Simulation summary

reaction AlH(CH3)Cl* → AlH(CH3)* + Cl* on η2-CuAl(001); non-spin-polarized r2SCAN+rVV10//rev-vdW-DF2 (remark: the same calculation in rev-vdW-DF2 missed its lab check; these minima needn't be the lowest); forward barrier from the local minimum just before the transition state 0.424 eV; reverse barrier from the local minimum just after the transition state 0.355 eV